DFT results

| Compound | Space group | System | Functional | Remark | Energy of substitution [eV] |
|---|---|---|---|---|---|
| triclinic SiO2 (silica) | No. 1 | Sb substitutional on Si (Sb_Si) (site 3 of 4), sublattice concentration 1/8 | DFT (r2SCAN) | doubtful: it includes the strain energy of another functional's geometry | 6.38 |
| monoclinic GaAl3Be2O8 | No. 6 | Si substitutional on Al (Si_Al) (site 2 of 3), sublattice concentration 1/9 | PET-OMat-S (machine-learned potential) | - | 1.52 |
| rhombohedral FeNi | No. 166 | Pd substitutional on Ni (Pd_Ni), sublattice concentration 1/16 | DFT (PBEsol) | - | 0.23 |
| rhombohedral CdSnP2 (cadmium tin phosphide) | No. 160 | In substitutional on Cd (In_Cd), sublattice concentration 1/7 | PET-MAD-S 1.6 (machine-learned potential) | - | -0.47 |
| tetragonal CuRbTe | No. 129 | Zn substitutional on Cu (Zn_Cu), +1% (001) epitaxial strain, dopant fraction 1/8 | SevenNet-0 (machine-learned potential) | doubtful: it relaxed to a cell whose proportions differ from the given one's by over 8% | -0.56 |
| Si2CGe | P63mc | N substituting for C, 1 in 8 | DFT (PBE) | - | 0.01 |
| monoclinic Zn2MgO3 | No. 8 | Al substitutional on Zn (Al_Zn) (site 2 of 4), sublattice concentration 1/12 | PET-OMat-S+D3(BJ) (machine-learned potential) | - | -2.93 |
| B2 ruthenium aluminide | No. 221 | As substitutional on Al (As_Al), sublattice concentration 1/16 | r2SCAN+rVV10 | doubtful: it includes the strain energy of another functional's geometry | 0.50 |